Calculated properties

According to PBE, zirconium silicate (P-6m2, no. 187) has a theoretical smallest direct gap of 4.849 eV.
At the PBEsol level, Ge2InSbTe5 (P-3m1) (P-3m1 order with 33% unlike pairs) shows a density of states within about 0.4 eV of the Fermi level of 0.342 states/eV per atom.